## In-Ga-Zn oxide (amorphous, 1:4:1 metal atomic ratio), In atom (bonded to 5 O; 3.73 Å from the defect) at an O vacancy holding one H (charge -1; as H on metal; the missing O was bonded to 2 Ga; nearest metals Ga at 1.9 Å, Ga at 2.3 Å, Zn at 2.6 Å, Ga at 2.9 Å and Zn at 3.0 Å)
HSE06 on r2SCAN geometries results
remark: such values missed their lab check, which had only other elements; a learned potential made the glass; metals trap two of the electrons, and in HSE06 such forms are almost never as stable as charge +1
¹¹⁵In C_Q: 192 MHz

## amorphous SiO2 surface carrying 4.1 × 10¹⁴ OH/cm², band of the O-H stretch of hydrogen-bonded OH bonded to Si (the lower in wavenumber of 2 such; one mode per cell) at the reacting site before the step O-H* + O-Si(nPr)Cl2* → (O)2Si(nPr)Cl* + HCl (earlier: Si(nPr)Cl3 binds at O-H and loses Cl as HCl), 1.5 nm² cell
GGA-PBEsol results
remark: not checked against measurements; one small patch, and a learned potential made the glass; rough, from few k-points
infrared intensity per cell, sum of the two in-plane polarizations: 2100 km/mol

## otherwise hydrogen-terminated Ge(001) 2x1 surface, reaction GeCl3* + H* → GeCl2* + HCl(g) (elimination from an adsorbed fragment; the group's Cl leaves with the other site's H) at neighbouring atoms of two dimers in one row (Ge-GeCl3 and Ge-H), 2.56 nm² cell
r2SCAN+rVV10 results
remark: not checked against measurements
reaction barrier: 2.12 eV

## diamond cubic Si (#227), complex formed by In at a substitutional site and Te at a substitutional site (In_Si–Te_Si), charge 0, spin 1/2, about C3v symmetry, nucleus: Si with 3 Si at 2.33 to 2.34 Å and 1 Te at 2.61 Å, with the most spin, mean of 3 alike
DD-PBE0 on HSE06 geometries results
remark: the cell is far too small for this state
local spin population from Voronoi analysis: 0.078 electrons

## H atom transfer from adsorbed CH2C(O)CHCCH to the Al-terminated NiAl(100) surface, leaving CH2C(O)CHCC*
harmonic transition-state theory on optB88-vdW//rev-vdW-DF2 results
remark: the same calculation in rev-vdW-DF2 missed its lab check on barriers
log10 of the forward rate coefficient in s⁻¹ at 200 °C: 0.7
log10 of the forward rate coefficient in s⁻¹ at 300 °C: 2.9
log10 of the forward rate coefficient in s⁻¹ at 400 °C: 4.5
log10(k_rev/s⁻¹) at 300 °C, per site at unit coverages: 4.8

## amorphous Ga-Zn-O with Ga:Zn = 2:1, O atom (neighbours Ga at 1.84 Å (which has 5 O), Ga at 1.86 Å (4 O), Ga at 1.96 Å (3 O); 2.85 Å from the defect) at an O vacancy (charge 0; the missing O was bonded to 3 Ga; nearest metals Ga at 1.5 Å, Ga at 1.9 Å, Ga at 2.2 Å, Ga at 3.1 Å and Zn at 3.4 Å), 1 eV broadening, energy scale calibrated to ZnO's measured peak
r2SCAN with a full core hole results
remark: not checked against measurements; a learned potential made the glass; includes a lasting rearrangement of the glass
oxygen K-edge photoabsorption cross section at peak 1 of 3: 1.21 Mb
O K-edge absorption cross section at the 2nd of 3 peaks: 0.94 Mb
maximum cross-section of the 3rd of 3 peaks in the O K-edge absorption spectrum: 0.37 Mb

## beta-Si3N4 (#176), interstitial Pt atom (Pt_i), neutral, 1e20 defects/cm³, 300 K, relaxation-time approximation
PBEsol (partly with r2SCAN force constants) + T-matrix and Boltzmann transport results
remark: the same calculation in r2SCAN missed its lab check; may not be converged in the phonon mesh; the change in the bonds probably reaches beyond the atoms calculated; this method makes the pure crystal's conductivity far too high
phonon frequency at 50% cumulative lattice thermal conductivity: 5.2 THz
phonon mean free path at 50% cumulative thermal conductivity: 110 nm

## amorphous Ga-Zn-O with Ga:Zn = 1:1, Ga atom (bonded to 4 O; 3.07 Å from the defect) at interstitial H (charge -1; as a hydroxyl; nearest metals Zn at 2.2 Å, Zn at 2.4 Å, Ga at 2.5 Å, Ga at 3.0 Å and Ga at 3.0 Å)
LAK on r2SCAN geometries results
remark: such values missed their lab check; a learned potential made the glass; metals trap two of the electrons; includes a lasting rearrangement of the glass
⁷¹Ga C_Q: -5.1 MHz

## dissociative ionization of gaseous NbF5(AsH3) into NbF4(AsH3) + F⁺ + 2 e⁻ by electron impact
CCSD(T)//ωB97X-D3(BJ) results
remark: not checked against measurements
thermochemical threshold E_th(0 K): 22.70 eV

## zircon-type HfSiO4, vanadium on the Hf site, charge -2, spin 3/2, about C2v symmetry, nucleus: Si with 4 O at 1.61 to 1.63 Å, 2.73 Å from the atom with the most spin
r2SCAN on HSE06 geometries results
remark: the isotropic part lacks core polarization
isotropic HFCC of ²⁹Si: -1.43 MHz
axial component b of the ²⁹Si hyperfine tensor (A∥ = a + 2b): -0.68 MHz

## interstitial O near the interface of amorphous HfO2 on amorphous In2O3, 3.0 Å into the amorphous HfO2 from interface 2, bonded to 3 Hf + 1 O at charge 0, bonded to 3 Hf at charge -2
r²SCAN results
remark: one site in one model; shallow levels aren't counted
energetically favored charge state with the Fermi level at the top of the valence band of amorphous In2O3: 0.00 e
most stable charge state when E_F lies at the CBM of a-In2O3: -2 e

## the reaction Ru(dmpd)2* → Ru(CH3C(CH)CHC(CH2)CH3)(dmpd)* + H* on Ru(10-15) precovered with 11.8 H per nm², 1.69 nm² cell, dmpd: 2,4-dimethylpentadienyl
r2SCAN+rVV10//rev-vdW-DF2 results
remark: the same calculation in rev-vdW-DF2 missed its lab check on clean surfaces' barriers; an adsorbed state may be short-lived
E_a from the adsorbed reactant: 0.02 eV

## amorphous Ga-Zn-O with Ga:Zn = 1:5, O atom (bonded to 3 Ga; 2.67 Å from the defect) at interstitial H (charge -1; as H on metal; nearest metals Zn at 1.6 Å, Ga at 1.7 Å, Ga at 3.1 Å, Zn at 3.2 Å and Zn at 3.4 Å)
r²SCAN results
remark: not checked against measurements; a learned potential made the glass; usually not the lowest form at this charge; without the cell's charged background, about 0.2 eV higher per unit of positive charge; with the core hole its sign may differ
O 1s binding energy shift without final-state effects, relative to the O average in the defect-free film: 0.17 eV
O 1s BE shift (initial state only, same atom, defective minus pristine): -0.08 eV

## NH2 on Br-precovered Mo(321) (7.2 Br/nm²), 1.11 nm² cell
RPBE//rev-vdW-DF2 results
remark: the same calculation in rev-vdW-DF2 missed its lab check on clean surfaces
formation energy (reference species: NH3(g), H2(g)): -0.55 eV
change in E_ads with respect to the pristine surface (positive = less strongly bound): 0.76 eV

## hydroxylated monoclinic ZrO2(-111), with 2.3 terminal OH, 2.3 bridging OH and 2.3 H2O per nm², reaction O-H* + Ti(OiPr)4 → O-Ti(OiPr)3* + iPrOH (first ligand exchange), 1.33 nm² cell
HSE06-D3(BJ)//r2SCAN+rVV10 results
remark: r2SCAN+rVV10 missed its lab check on barriers
energy barrier measured from the adsorbed state: 0.79 eV
TS energy vs. separated reactants: -1.93 eV
reverse barrier height with respect to the products in their adsorbed state: 0.09 eV

## 2 B_Mg + 2 N_O in 16-formula-unit rock-salt MgO, lowest arrangement found, stress-free, space group Cc
r2SCAN+rVV10 results
remark: not checked against measurements; the rock-salt cell is probably only metastable
mean Mg–X distance (X = bonded atom): 2.096 Å
minimum Mg bond distance d_min: 1.947 Å
effective CN of Mg atoms: 5.7
maximum displacement d_max of Mg from its ideal site: 0.24 Å
mean B–X distance (X = bonded atom): 1.433 Å
minimum B bond distance d_min: 1.414 Å